First-principles data

We ran hybrid DFT (HSE06) on the P atom jumping along the Si³⁺–O–Si³⁺ linkage with a 150° bond angle at site 29 of Si(110)/SiO2 interface model A and found that its formation energy with the atom's chemical potential taken in crystalline Si is 3.56 eV.

When Si atom hopping along the Si(III)–O–Si(IV) linkage at the interface between Si(110) and SiO2 (structure D, -3.0% strain, crossing 7 with a 127° Si–O–Si angle) is calculated with hybrid DFT (HSE06), the formation energy with the atom's chemical potential taken in crystalline Si is 4.70 eV, the net energy change on hopping is -0.530 eV and the diffusion barrier is 0 eV.

When the Si⁰→Si²⁺→O migration step of Ge in the Si(001)/SiO2 interface structure (entry 38 of model A, with Si–Si = 2.34 Å and ∠(Si–O–Si) = 143°) is calculated with PET-MAD (a learned potential), the formation energy with the atom's chemical potential taken in crystalline Si is 4.81 eV.

We ran HSE06 (VASP, on relaxed structures, arrangements: 3, hybrid on mesh: True) on the O→O hop of As across Si⁴⁺ at the (111) Si/SiO2 interface (model A, site 8, θ(Si–O–Si) = 131°, 117°) and found that its formation energy with the atom's chemical potential taken in crystalline Si is 3.78 eV.

When the oxygen jump along Si(II)–Si(III)–O at the interface between Si(001) and SiO2 (model B, entry 16, Si–Si bond length 2.32 Å, Si–O–Si bond angle 138°) is calculated with HSE06 (CP2K, on a learned potential's structure, auxiliary basis: admm-tz2p), the formation energy with the atom's chemical potential taken in crystalline Si is -1.95 eV.

We ran hybrid DFT (HSE06) on S hopping along O-Si⁴⁺-S(for O) in amorphous SiO2, model B (around 70: Si-O-Si 132° and 141°) and found that its formation energy with the atom's chemical potential taken in crystalline Si is 1.37 eV.